When the point defect Hg_Si in zincblende SiGe (F-43m) (an ordered alloy, charge 0, spin 1, about C3v symmetry, nucleus: Si with 4 Ge at 2.40 Å, 5.97 Å from the atom with the most spin, mean of 6 alike) is calculated with hybrid DFT (HSE06) (remark: the ground state is unsure; the isotropic part lacks core polarization), the principal ²⁹Si hyperfine value (smallest in size) is -1.68 MHz, the principal ²⁹Si hyperfine value (middle in size) is -1.84 MHz and the principal ²⁹Si hyperfine value (largest in size) is -5.49 MHz.

When the reaction O-SiHMe(OEt)* + O3 → O-SiMe(OEt)(OOOH)* (oxidant's insertion; following O-H* + SiHMe(OEt)2 → O-SiHMe(OEt)* + EtOH; the grafted Si is bonded to one O of the surface) on hydroxylated α-cristobalite SiO₂(101) with 4.9 single silanols per nm² (lateral cell area of 1.63 nm²) is calculated with r2SCAN+rVV10, the length of the new Si-O bond in the product is 1.69 Å and the length of the new H-O bond in the product is 0.98 Å.

We ran hybrid DFT (HSE06) on the Bi_Ge–S_Ge complex in alpha-germanium (M_tot = 0 μ_B at q = +1, M_tot = 1 μ_B at q = 0) (remark: it has rearranged away from the named sites; one charge is never the lowest (negative U); such values missed their lab check) and found that its relaxation energy (charge +1, from the geometry of charge 0) is 0.33 eV, its Huang Rhys factor (charge +1, from the geometry of charge 0) is 23, its effective phonon energy (charge +1, along the +1/0 configuration coordinate) is 14 meV, its effective phonon energy (charge 0, along the +1/0 configuration coordinate) is 9 meV and its emission width at 0 K (hole capture at charge 0) is 0.16 eV.

We ran r2SCAN+rVV10//rev-vdW-DF2 on the NO(a) → N(a) + O(a) dissociation step on the Al/Ru-terminated RuAl(110) facet (remark: the same calculation in rev-vdW-DF2 missed its lab check; the slab's lower magnetic state isn't used) and found that its activation barrier from the adsorbed reactant is 0.17 eV.

We ran DFT (r2SCAN) on a Ga atom (bonded to 4 O; 3.89 Å from the defect) at an O vacancy holding one H (charge +1; as H on metal; the missing O was bonded to 3 Ga; nearest metals Ga at 1.7 Å, Ga at 2.7 Å, Ga at 2.8 Å, Ga at 3.1 Å and Ga at 3.4 Å) in amorphous Ga-Zn oxide (Ga:Zn = 5:1) (remark: such values missed their lab check; a learned potential made the glass) and found that its quadrupole coupling C_Q of ⁷¹Ga is -17.5 MHz and its field-gradient asymmetry η is 0.16.

We ran rev-vdW-DF2 on CH₃C* → CH₂C* + H* on Al/Cu-terminated θ-CuAl₂(101) (remark: this method missed its lab check) and found that its activation barrier from the adsorbed reactant is 1.03 eV.

We ran HSE06-D3(BJ)//r2SCAN+rVV10 with a ωB97M-V cluster correction on the etch step (*Si)2(*SiCl)SiCl + H2O(g) → (*Si)2SiCl(OH) + *SiHCl (H2O breaking the Si-Si dimer bond) on Cl-Si(100) surface (2×1, 1 Cl on each dimer atom) (1.18 nm² slab model) (remark: r2SCAN+rVV10 missed its lab check on barriers) and found that its activation barrier (from the adsorbed state) is 1.60 eV and its overall barrier (largest rise from any state to a later one) is 1.60 eV.

When the reaction RhCl(CO)2* → Rh(CO)2* + Cl* on Si-terminated MnP-type RhSi(011) (axes b < a < c) precovered with 7.6 Cl per nm² (lateral cell area: 1.58 nm²) is calculated with rev-vdW-DF2 (remark: this method missed its lab check on clean surfaces' barriers; the layer rearranges into a higher form than its reference, and a lower one may exist), the energy of the transition state less that on the clean surface, both relative to the gas is 1.39 eV.

We ran r2SCAN+rVV10 on ZnEt2 adsorbed on bare rutile GeO2(110) (non-dissociative adsorption, θ = 0.93 nm⁻²) (remark: at best metastable, as a reacted form is lower in r2SCAN+rVV10) and found that its shortest bond from adsorbate Zn to surface O is 2.15 Å, its largest change in Zn-C bond length on adsorption is 0.052 Å, its largest change in C-H bond length on adsorption is 0.040 Å and its largest change in C-C bond length on adsorption is -0.013 Å.

When free-standing 1T-PtSe₂ monolayer with Al at the Se site is calculated with rev-vdW-DF2 (remark: depends on the cell's size; not checked against measurements), the formation energy when neutral (from fcc Al and solid Se) is 0.78 eV.

We ran HSE06 on r2SCAN geometries on a Ga atom (bonded to 4 O; 3.70 Å from the defect) at interstitial H (charge +1; as a hydroxyl; nearest metals Ga at 2.4 Å, Zn at 2.7 Å, Ga at 2.8 Å, Zn at 2.8 Å and Ga at 3.4 Å) in amorphous GaZnO_x (Ga/Zn = 1/1) (remark: such values missed their lab check; a learned potential made the glass; the sign means little, as η is near 1) and found that its quadrupole coupling C_Q of ⁷¹Ga is -12.7 MHz.

When brittle cleavage parallel to the (210) crystallographic plane of cobalt disilicide (CoSi₂) (Fm-3m) (CaF2-type, cut across a 0.59 Å interplanar gap to give one Co- and one Si-terminated surface) is calculated with DFT (r2SCAN) (remark: r2SCAN probably overstates the clean faces' magnetism), the rigid separation energy (at a rigid opening of 1.05 Å) is 2.617 J/m², the rigid separation energy (at a rigid opening of 1.4 Å) is 3.325 J/m², the rigid separation energy (at a rigid opening of 1.9 Å) is 3.959 J/m², the rigid separation energy (at a rigid opening of 2.6 Å) is 4.400 J/m², the rigid separation energy (at a rigid opening of 3.6 Å) is 4.618 J/m² and the rigid separation energy (rigidly separated, far apart) is 4.697 J/m².

We ran ωB97X-D3(BJ) on the gas-phase protolysis ReCl5 + H2O2 → Re(OOH)Cl4 + HCl and found that its reaction entropy at 298 K and 1 bar is -13.9 J/(mol K) and its zero-point contribution to the reaction enthalpy is -9.6 kJ/mol.

We ran DFT (r2SCAN) on a Ga atom (with a share of the trapped electrons; neighbours O at 1.86, 1.93 and 1.93 Å; nearest metal Ga at 2.45 Å; 2.62 Å from the defect) at interstitial H (charge -1; as a hydroxyl; nearest metals Zn at 2.5 Å, In at 2.6 Å, In at 2.6 Å, Ga at 2.6 Å and In at 2.9 Å) in amorphous In-Ga-Zn oxide (In:Ga:Zn = 3:1:1) (remark: not checked against measurements; a learned potential made the glass; metals trap two of the electrons, and in HSE06 such forms are almost never as stable as charge +1; includes a lasting rearrangement of the glass; without the cell's charged background, about 0.2 eV higher per unit of positive charge; with the core hole its sign may differ) and found that its initial-state Ga 1s binding-energy shift (relative to its element's mean in the defect-free film) is 0.02 eV and its initial-state Ga 1s binding-energy shift (relative to the same atom without the defect) is 0.28 eV.

We ran ωB97M-V/SMD//B3LYP-D4 on the intermediate in the aqueous cleavage of the Si-Si bond of Si(SiH3)(OH)2-SiH3 (a cluster model of silicon) by HF (1 further explicit water, etchant at 1 mol/L, associative path; at this point: adduct) and found that its Si-Si Wiberg bond order (bond to the leaving group) is 0.92, its intrinsic atomic orbital charge on the central Si is 1.14 e, its intrinsic atomic orbital charge on the leaving Si is 0.33 e and its Si-F Wiberg bond order (new bond) is 0.42.

We ran LAK on r2SCAN geometries on an In atom (with a share of the trapped electrons; neighbours O at 2.13, 2.17 and 2.17 Å; nearest metal In at 2.90 Å; 3.88 Å from the defect) at interstitial H (charge -1; as a hydroxyl; nearest metals Zn at 2.6 Å, Zn at 2.7 Å, Ga at 2.7 Å, In at 2.8 Å and Ga at 2.9 Å) in In-Ga-Zn oxide (amorphous, 1:3:2 metal atomic ratio) (remark: such values missed their lab check, which had only other elements; a learned potential made the glass; metals trap two of the electrons, and in HSE06 such forms are almost never as stable as charge +1) and found that its quadrupole coupling C_Q of ¹¹⁵In is -305 MHz and its field-gradient asymmetry η is 0.39.

We ran r2SCAN+rVV10 on Fe substituting for Mo adjacent to V_Se in free-standing monolayer 2H-MoSe₂ and found that its most stable charge with Fermi level in mid gap is 0.00 e.

When an N atom (in C6H18N3Zr; bonded to 2 C and Zr; one of 2 alike) of the adsorbed product of the step O-H* + Zr(NMe2)4 → O-Zr(NMe2)3* + HNMe2 on hydroxylated monoclinic HfO2(-111), with 2.3 terminal OH, 2.3 bridging OH and 2.3 H2O per nm² (coverage 0.76 per nm²) is calculated with PBEsol ΔSCF on r2SCAN+rVV10 geometries (remark: not checked against measurements; the product may have lower forms), the core-level N 1s binding-energy shift (relative to N bonded to 2 C and Zr in gaseous Zr(NMe2)4) is -0.33 eV.

When the recoil ejection of ZrCl3 from the surface of originally bare monoclinic ZrO₂(-111) on which O has been replaced by 2 Cl at 5.3 per nm² (T = 0 K, supercell area 1.33 nm², one trajectory following a 2.031 eV outward normal recoil of the whole ZrCl₃ species, with its Zr atom 1.59 Å deeper than the topmost atom and 3 Zr–Cl bonds to the surface) is calculated with r2SCAN molecular dynamics (remark: may be off, as the trajectory didn't conserve energy well), the gain in potential energy (at 38.04 fs) is 0.53 eV, the gain in potential energy (at 98.04 fs) is 1.27 eV, the gain in potential energy (at 257.04 fs) is 1.22 eV and the gain in potential energy (at 410.03 fs) is 1.40 eV.

We ran RPBE on r2SCAN geometries on the point defect Sb_N in Ta₄N₅ (I4/m) (most stable of the symmetry-inequivalent sites, chemical-potential limits from the pure elements or the onset of spontaneous vacancies, other compounds neglected) (remark: not checked against measurements) and found that its solution energy (Ta-rich, Sb from bulk Sb) is 5.48 eV and its solution energy (N-rich, Sb from bulk Sb) is 6.89 eV.

When an O atom (neighbours Zn at 1.96 Å (which has 4 O), Zn at 1.97 Å (3 O), Zn at 2.06 Å (5 O), In at 2.18 Å (4 O); 2.49 Å from the defect) at an O vacancy holding one H (charge -1; as H on metal; the missing O was bonded to 1 In and 3 Zn; nearest metals In at 1.7 Å, Zn at 1.9 Å, Zn at 2.0 Å, Zn at 2.2 Å and Zn at 3.1 Å) in amorphous InZnO_x (In/Zn = 1/3) is calculated with HSE06 ΔSCF on r2SCAN geometries (remark: not checked against measurements; a learned potential made the glass; it may ionize in a larger cell; metals trap two of the electrons, and in HSE06 such forms are almost never as stable as charge +1; without the cell's charged background, about 0.2 eV higher per unit of positive charge), the core-level O 1s binding-energy shift (relative to its element's mean in the defect-free film) is -0.41 eV.

We ran r2SCAN+rVV10 + harmonic transition-state theory on rescaled r2SCAN geometries and vibrations on Iᵢ diffusion in nickel monosilicide (NiSi) (Pnma) (I on the Si site with that atom kicked out in the ground state, along the fastest diffusion direction, [010]) (remark: not checked against measurements; the lowest interstitial has a host atom off its site, which may take a high barrier to reach; the small cell strains the interstitial, raising its energy; the small cell strains the saddle, raising its energy; one saddle of the network is mostly a move of host atoms, with an assumed prefactor; most of the impurity would be trapped at vacancies, so a measured diffusivity would be lower) and found that its log10 of the diffusivity in m²/s (100 °C) is -37.0, its log10 of the diffusivity in m²/s (400 °C) is -23.5, its log10 of the diffusivity in m²/s (800 °C) is -17.3, its activation energy of diffusion (Arrhenius slope at 400 °C) is 2.23 eV and its log10 of the diffusion prefactor D0 in m²/s (400 °C) is -6.9.

We ran rev-vdW-DF2 on the decomposition of adsorbed Ru(acac)3 to adsorbed Ru(acac)2 and adsorbed acetylacetonate on the ruthenium (10-15) surface precovered with 5.9 aluminum atoms per square nanometer (1.69 nm² cell, acac: acetylacetonate) (remark: this method missed its lab check on clean surfaces' barriers; a lower path, on which other bonds change too, may exist; the clean surface was searched harder than the layer; it binds differently on the clean surface) and found that its energy of the transition state less that on the clean surface, both relative to the gas is 3.64 eV.

We ran ωB97X-D3(BJ) on an intermediate of the gas-phase ligand exchange Ir(EtCp)(cod) + AlCl3 → Ir(cod)Cl + Al(EtCp)Cl2 (singlet, with both the old and the new bonds; cod: 1,5-cyclooctadiene) and found that its Ir-C distance (bond that the reaction breaks) is 2.32 Å, its Ir-C Mayer bond order (bond that the reaction breaks) is 0.74, its Al-Cl distance (bond that the reaction breaks) is 2.21 Å, its Al-Cl Mayer bond order (bond that the reaction breaks) is 0.81, its Ir-Cl distance (bond that the reaction forms) is 2.42 Å and its Ir-Cl Mayer bond order (bond that the reaction forms) is 0.42.